compound & symmetry & system & theory & remark & result \\
\hline
ZrSi$_2$ (zirconium silicide) & Cmcm, #63 & F at a vacancy trap on the Si sublattice, lowest in energy of the symmetry-distinct Si sites & RPBE on rescaled r2SCAN geometries & not checked against measurements & log₁₀(N$_{vac}$/N$_{host}$) for a trapped F fraction of 0.5 at T = 100 °C -27.3; log₁₀(N$_{vac}$/N$_{host}$) for a trapped F fraction of 0.5 at T = 400 °C -15.5; log₁₀(N$_{vac}$/N$_{host}$) for a trapped F fraction of 0.5 at T = 800 °C -10.1 \\
wurtzite AlN & P63mc & C on N's site next to Zr on Al's site, charge -1, spin 1/2, about Cs symmetry, nucleus: C with 3 Al at 1.89 to 1.91 Å and 1 Zr at 2.14 Å, part of the defect, 2.14 Å from the atom with the most spin & DD-PBE0 on HSE06 geometries & - & net spin within the atom's Voronoi cell 0.025 electrons \\